First-principles data

- amorphous-phase InGaZnO4, In atom (bonded to 5 O; 3.89 Å from the defect) at an O vacancy holding one H (charge +1; as H on metal; the missing O was bonded to 1 In, 1 Ga and 1 Zn; nearest metals Zn at 1.9 Å, Ga at 2.0 Å, In at 2.2 Å, Ga at 2.6 Å and Ga at 2.9 Å): HSE06 on r2SCAN geometries (remark: such values missed their lab check, which had only other elements; a learned potential made the glass) C_Q (e²qQ/h) of ¹¹⁵In 321 MHz